compound; space group; case; theory; remark; result
rhombohedral Mg2YBiO6; R3; W substituting for Bi, 1-in-4 replacement; DFT (PBEsol); doubtful; "net spin magnetic moment per cell 0.403 μ_B; maximum atom-resolved spin moment 0.024 μ_B"
monoclinic TaSn2S6; C2/m; -; r2SCAN+D3(BJ); -; heat of formation -0.78 eV per atom
monoclinic Zn3SSe2; Cc; -; GLLB-SC; -; effective mass of electrons 0.14 mₑ
tetragonal Cu2Ge; P4/nmm; -; r2SCAN+SOC; -; computed band gap 0.00 eV